Simulation summary

Calculations on rhombohedral KBaF3 [R3c] with DFT-r2SCAN yield a formation energy per atom of -3.60 eV atom⁻¹.